{"formula": "C₁₅H₁₆ClCuN₃O₂", "sg": "P-1", "xc": "r2SCAN+rVV10 shifted to the HSE06 gap", "long-wavelength refractive index": 1.86, "high-frequency dielectric constant ε∞": 3.47, "refractive index at 589 nm": 1.96, "Δn (long-wavelength limit)": 0.549, "birefringence Δn at 589 nm": 0.702, "Vd": 10}